compound & space group & system & functional & remark & result \\
\hline
MgHf₃As₄ & Pm3̄m, #221 & - & HISS & - & near-Fermi-level density of states (DOS, window half-width ≈ 0.2 eV) 0.234 states/eV per atom; Hill-averaged shear modulus G_H 76.43 GPa; polycrystalline Young's modulus (Hill) 190.0 GPa; C11 287.6 GPa; C12 40.81 GPa; C44 54.89 GPa \\
ordered ZnSe₀.₅S₀.₅ & P4̄m2, #115 & - & DFT-LDA & - & theoretical bandgap energy 1.4 eV \\
ScNiAl & P6̄2m, #189 & - & PET-OMat-S (machine-learned potential) & - & B_0 106 GPa \\
GaBP₂ & P4̄m2, #115 & - & DFT (PBEsol) & without LO-TO splitting & ω_max(Γ) 676 1/cm \\
Ba₂AlTaO₆ & Fm3̄m, #225 & at a pressure of 4 GPa & r2SCAN meta-GGA & - & lowest zone-center optical phonon frequency (negative if imaginary) 145.7 1/cm; ⟨ε_∞⟩ 4.326; isotropically averaged refractive index n(λ → ∞) 2.080; n_e − n_o 0.000 \\
KIrS₂ & R3m, #160 & - & DFT (PBEsol) & - & elastic Debye temperature θ_D 311.6 K \\
ordered Ti₀.₅Hf₀.₅Ga₀.₅Al₀.₅ & Pmmm, #47 & - & MACE-MPA-0 (machine-learned potential) & - & B_0 118 GPa \\
half-Heusler TiPtGe & - & ε = +1.5% along [110], all other strain components zero & DFT (PBEsol) & - & lowest zone-center optical phonon frequency (negative if imaginary) 189.9 1/cm; ⟨ε_∞⟩ 19.48; isotropically averaged refractive index n(λ → ∞) 4.413 \\
Sr₃Zn₃BiAs₂H₃ & R3, #146 & - & PET-OMat-S (machine-learned potential) & without LO-TO splitting & ω_max(Γ) 1181 1/cm \\
ZrRhPdAu & Pmmm, #47 & - & DFT (PBEsol) & - & E_f -0.8 eV/atom \\
Pd₂Au₂Al & I4/mmm, #139 & - & BEEF-vdW & - & E_f -0.5 eV/atom \\
SiC₂P₄ & Pn3̄m, #224 & - & r2SCAN meta-GGA & - & V/N 49 Å3/atom \\
AgInRuH₆ & P312, #149 & at the lattice parameters of KInRuH₆ & DFT (PBEsol) & doubtful: a control may not isolate what it is meant to, or may not be quite as described & lowest zone-center optical phonon frequency (negative if imaginary) -255.2 1/cm \\
Rb₂BaThTe₄ & P2/m, #10 & - & r2SCAN meta-GGA & - & lowest zone-center optical phonon frequency (negative if imaginary) 41.18 1/cm; ⟨ε_∞⟩ 5.077; isotropically averaged refractive index n(λ → ∞) 2.253 \\
InPS & P21/m & - & DFT-LDA & - & V/N 19 Å3/atom \\
kesterite Ag₂ZnSnTe₄ & - & - & PET-OMat-S (machine-learned potential) & without LO-TO splitting & ω_max(Γ) 168 1/cm \\
Zn₂AsBr & I4̄2d, #122 & - & rev-vdW-DF2 & - & harmonic mean of the directional hole effective masses 0.726 m_0 \\
RuRh₂Pt & P4/mmm, #123 & - & rev-vdW-DF2 & - & V/N 14 Å3/atom \\
Sc2SSe2 & Immm & at 3 GPa & HSE06 hybrid DFT & - & theoretical minimum direct energy gap 1.789 eV \\
Al₂SSe₂ & Imm2, #44 & - & PET-OMAD-S+D3(BJ) (machine-learned potential) & - & lowest zone-center optical phonon frequency (negative if imaginary) 78.37 1/cm; Tr(κ_L)/3 at room temperature 7.953 W m⁻¹ K⁻¹; mean κ_lat of the monoisotopic crystal at room temperature 8.229 W m⁻¹ K⁻¹ \\
ordered Mg₀.₂Cd₀.₈Se₀.₄Te₀.₆ & R3m, #160 & at a pressure of 6 GPa & HSE06 hybrid DFT & - & volumetric strain -10.47 % \\
FeC₄O₄ & Ibam, #72 & - & rMGGAC & - & theoretical bandgap energy 2.5 eV \\
ordered Sn₀.₅Ge₀.₅Se₀.₅Te₀.₅ & Pmc2₁, #26 & - & optB88-vdW & - & lowest zone-center optical phonon frequency (negative if imaginary) 22.48 1/cm \\
Cu2Al & P21/m & - & HSE06 hybrid DFT & without LO-TO splitting & ω_max(Γ) 315 1/cm \\